YNiRh2 [R-3m] was studied in DFT (r2SCAN), where its nearest neighbours (Ni–Rh) equals 2.50 Å, its nearest neighbours (Y–Rh) equals 2.98 Å and its nearest neighbours (Y–Ni) equals 3.02 Å.
Within r2SCAN+rVV10 shifted to the HSE06 gap, C14H8Cd3N10S6 [P-1] is found to have an onset of direct absorption at 1 per μm of 3.79 eV, a calculated onset above band gap of 0.11 eV, an onset of direct absorption at 10 per μm of 5.41 eV, a direct absorption at 589 nm of 0.00 per μm and an efficiency of an ideal solar cell 0.5 μm thick by direct absorption of 0.4 %.
The 121Sb Mössbauer spectrum of Ba2SrSbO6 [R-3] was studied in DFT (r2SCAN), where its isomer shift against InSb (Sb) equals 8.33 mm/s, its quadrupole coupling (Sb) equals -0.09 mm/s, its field gradient Vzz (Sb) equals 0.22 ×10²¹ V/m² and its field gradient's asymmetry (Sb) equals 0.00.
Within DFT (r2SCAN), Ta5NbW4 [P4/mmm] is found to have an electrons per atom (filled shells, Ta 5d) of 4.0, a band centre from the Fermi level (filled shells, Ta 5d) of -2.04 eV, an electrons per atom (filled shells, Nb 4d) of 4.3, a band centre from the Fermi level (filled shells, Nb 4d) of -1.70 eV, an electrons per atom (filled shells, W 5d) of 5.0 and a band centre from the Fermi level (filled shells, W 5d) of -2.03 eV.
Within r2SCAN+U, Cr(SO4)F [P-1] is found to have a Neel temperature of 16 K, a mean field temperature of 22 K, a Curie Weiss temperature of 5.1 K, a magnon bandwidth of 5.4 meV, a fastest magnon speed of 1.3 km/s and a slowest magnon speed of 0.68 km/s.
Within DFT (r2SCAN), Ca2La2Zn3 [R-3m] is found to have a formation energy of -0.2 eV per atom.
AlNSeBr3 [P21/c] was studied in r2SCAN+rVV10, where its volume equals 28 Å³ per atom.
LiAcPt2Sn2 [P-3m1] was studied in DFT (r2SCAN), where its interband ε2 (3 eV) equals 9.6 and its interband ε2 (5 eV) equals 7.0.
Within DFT (r2SCAN), ZnGaAl6 [P4/mmm] is found to have a mean Bader basin volume (Zn) of 17.3 Å³, a mean Bader basin volume (Ga) of 20.1 Å³ and a mean Bader basin volume (Al) of 14.9 Å³.
Within DFT (r2SCAN), Sm2Fe2O3Se2 [I4/mmm] is found to have a net moment without 4f moments of 0.00 μB per formula unit.
Within DFT (r2SCAN), LaRhPb [P-62m] is found to have a states at Fermi level with spin-orbit coupling of 0.83 per eV per atom.
Within DFT (r2SCAN), TiCrB3 [Cmcm] is found to have a nearest neighbours (B–B) of 1.73 Å, a nearest neighbours (Cr–B) of 2.20 Å and a nearest neighbours (Ti–B) of 2.34 Å.
Within DFT (r2SCAN), Ti2Ir5Pt [Pbam] is found to have a states at the Fermi level of 0.48 per eV per atom.
Within DFT (r2SCAN), Ba5Yb8Zn4O21 [I4/m] is found to have a mean Bader basin volume (Ba) of 22.7 Å³, a mean Bader basin volume (Yb) of 12.0 Å³, a mean Bader basin volume (Zn) of 9.3 Å³ and a mean Bader basin volume (O) of 13.2 Å³.
Within DFT (r2SCAN), ErCuGe [P63mc] is found to have a unscreened plasma energy of free electrons of 2.04 eV, a least unscreened plasma energy over polarisations of 1.32 eV, a lowest plasmon of 15.24 eV, a sunlight absorbed by an opaque piece of 48 %, a daylight through a 10 nm film of 15 % and a width of hyperbolic range of 0.00 eV.
Sn-119 Mossbauer data on inverse perovskite Ca3SnO was studied in DFT (r2SCAN), where its isomer shift against CaSnO3 or SnO2 (Sn) equals 1.65 mm/s and its quadrupole splitting (Sn) equals 0.00 mm/s.